Calculated properties

When CoMnFeCrN4 (space group Pc) is calculated with r²SCAN, the total magnetic moment per atom is 0.25 Bohr magnetons per atom.
We ran r²SCAN+rVV10 on Cu2SnTaTe5 (space group C2221) and found that its total magnetic moment per atom is 0.00 Bohr magnetons per atom.
We ran r²SCAN+rVV10 on Mg2Ga2PN5 (space group Imm2) and found that its total magnetic moment per atom is 0.00 Bohr magnetons per atom.
When Bi3GaSe6 (space group Pnma) is calculated with r²SCAN+rVV10, the total magnetic moment per atom is 0.00 Bohr magnetons per atom.
We ran r²SCAN on Ni12Al11Si (space group P4/mmm) and found that its total magnetic moment per atom is 0.00 Bohr magnetons per atom.
When AlTa3N6 (space group P21/m) is calculated with r²SCAN, the total magnetic moment per atom is 0.00 Bohr magnetons per atom.
We ran r²SCAN+rVV10 on NaAgPdSe2 (space group Cmc21) and found that its total magnetic moment per atom is 0.00 Bohr magnetons per atom.
We ran r²SCAN on Li3PO4 (trilithium phosphate) (space group P-43n) and found that its total magnetic moment per atom is 0.00 Bohr magnetons per atom.
When Ba2Nb2O5 (space group P4/nmm) is calculated with r²SCAN, the total magnetic moment per atom is 0.00 Bohr magnetons per atom.
When Mn4GaGeW2O12 (space group P-1) is calculated with r²SCAN+U, the total magnetic moment per atom is 0.00 Bohr magnetons per atom.
We ran r²SCAN on Cd7CoCr22S40 (space group Cm) and found that its total magnetic moment per atom is 0.93 Bohr magnetons per atom.
We ran r²SCAN+U on Cu2Mg3MnV4O16 (space group C2/m) (remark: the magnetic order is undecided) and found that its total magnetic moment per atom is 0.12 Bohr magnetons per atom.
When Co2RhSb3 (space group P-6m2) is calculated with r²SCAN+rVV10, the total magnetic moment per atom is 0.00 Bohr magnetons per atom.
We ran r²SCAN+U on Ni3IrO5 (space group C2/m) and found that its total magnetic moment per atom is 0.00 Bohr magnetons per atom.
We ran r²SCAN on GaHf2O4 (space group R-3m) and found that its total magnetic moment per atom is 0.00 Bohr magnetons per atom.
When Tm2S3 (thulium sesquisulfide) (space group P63/mcm) is calculated with r²SCANh (remark: 4f moments left out), the total magnetic moment per atom is 0.00 Bohr magnetons per atom.
When ScZr6TiB16 (space group P6/mmm) is calculated with r²SCAN, the total magnetic moment per atom is 0.00 Bohr magnetons per atom.
We ran r²SCAN on LiBa3RuNb4O15 (space group P-1) and found that its total magnetic moment per atom is 0.00 Bohr magnetons per atom.
When KFe5Ti5F36 (space group P2/m) is calculated with r²SCAN+U (remark: the magnetic order is undecided), the total magnetic moment per atom is 0.11 Bohr magnetons per atom.
When Zn4PF5 (space group I4/mcm) is calculated with r²SCAN+rVV10, the total magnetic moment per atom is 0.00 Bohr magnetons per atom.
When Ca2TiReO6 (space group P21/c) is calculated with HSE06, the total magnetic moment per atom is 0.00 Bohr magnetons per atom.
We ran r²SCAN on Th2ReOs7B8 (space group P1) and found that its total magnetic moment per atom is 0.00 Bohr magnetons per atom.
We ran r²SCAN on CsMnIrH6 (space group P21/c) and found that its total magnetic moment per atom is 0.00 Bohr magnetons per atom.
When MgTaN2 (space group P63/mmc) is calculated with r²SCAN (remark: the magnetic order is undecided), the total magnetic moment per atom is 0.18 Bohr magnetons per atom.